DFT results

[PET-OMat-S (machine-learned potential)] MnFe2 (Cmcm), -2.4% biaxial strain in the (100) plane: average volume per atom = 10.0 Å³/atom
[HISS+SOC] Y4HfZrP6 (Cmmm): average volume per atom = 20.8 Å³/atom
[r2SCAN+rVV10] WSSe (P-3m1, No. 164): average volume per atom = 19.3 Å³/atom
[r²SCAN] Ag4SnBi (F-43m): average volume per atom = 21.2 Å³/atom
[DFT-LDA] CuZr2As4 (P-4m2, No. 115), biaxial ε_∥ = -0.75%, (001) plane: average volume per atom = 17.5 Å³/atom
[SevenNet-l3i5 (machine-learned potential)] Ta4Ni3 (P6/mmm): average volume per atom = 14.8 Å³/atom
[PET-MAD-S 1.6 (machine-learned potential)] ZnCuPd2 (P-1, No. 2): average volume per atom = 13.7 Å³/atom
[mBEEF] ordered In0.25Al0.75As (Amm2, No. 38): average volume per atom = 24.1 Å³/atom
[AM05] AgTa2 (I4/mmm, No. 139): average volume per atom = 17.2 Å³/atom
[r²SCAN] InPt2Mg (I4/mmm, No. 139), biaxial ε_∥ = -3%, (001) plane: average volume per atom = 16.0 Å³/atom
[GGA-PBEsol] Ga3V2Ti (Cmmm, No. 65), [010] axis strained uniaxially by -1.2%: average volume per atom = 14.0 Å³/atom
[r²SCAN] TaAu (Pmma): average volume per atom = 17.2 Å³/atom
[HSE] AlCs2Br5 (P4/mmm, No. 123): average volume per atom = 39.8 Å³/atom
[DFT-LDA] Sr2NiSi3 (Pmm2): average volume per atom = 21.1 Å³/atom
[PET-MAD-S 1.6 (machine-learned potential)] LuF3 (P-3m1): average volume per atom = 13.7 Å³/atom
[r²SCAN] anti-ThCr2Si2-type BiLa2O2, biaxial ε_∥ = +0.8%, (001) plane: average volume per atom = 23.9 Å³/atom